| compound | system | method | remark | quadrupole coupling C_Q of ⁶⁷Zn [MHz] | field-gradient asymmetry η |
|---|---|---|---|---|---|
| amorphous InGaZnO4 | Zn atom (bonded to 5 O; 1.99 Å from the defect) at an O vacancy (charge +2; the missing O was bonded to 1 In and 3 Zn; nearest metals Zn at 2.0 Å, Zn at 2.1 Å, In at 2.3 Å, Zn at 2.6 Å and In at 3.2 Å) | r²SCAN | such values missed their lab check; a learned potential made the glass | 21.1 | 0.69 |